Within r²SCAN, CoSn4 in I41/acd is found to have a volume of 22.5 Å³/atom. S-site Bi (BiS) (site 2 of 2) in 4H-ZnS (1 in 16) was studied in PBEsol (remark: doubtful: the moment doesn't fit the electron count, so bands are partly filled on this k-mesh), where its total spin magnetic moment of the cell equals 0.556 μB and its largest local spin magnetic moment μ_spin equals 0.126 μB. Within OFR2, Sn substituting for Ga in RuPdGaAl in F-43m (1 in 8) (remark: doubtful: it includes the strain energy of another functional's geometry) is found to have a ΔE_sub of 1.26 eV. Within r²SCAN, Rb2PtTe2 (100) in Immm (6.0 Å film) is found to have a computed bandgap energy of 0.00 eV.